We ran PBE on CoCuAl2 [P4/mmm] (remark: doubtful) and found that its mean Fermi speed is 5.984 10⁵ m/s.

Measurements on Ca (phase not stated) find a band gap of 0 eV (metallic, no gap). When bcc Ca is calculated with PBE, the calculated bandgap is 0.00 eV.